Simulation summary

formula	space group	system	theory	result
trigonal CdZnS2	P3m1	uniaxial strain ε = +1% along [0001]	PET-OMAD-S (machine-learned potential)	ΔE vs. the undeformed cell 0.644 meV per atom; longitudinal stress in uniaxial tension (+) or compression (−) 0.956 GPa
Sn3PbO4	-	2D sheet, uniaxial ΔL/L_0 = +0.8% along the in-plane direction orthogonal to a shortest lattice vector	PBEsol	ΔE vs. the undeformed cell 0.518 meV per atom; uniaxial membrane stress (negative in compression) 0.571 N/m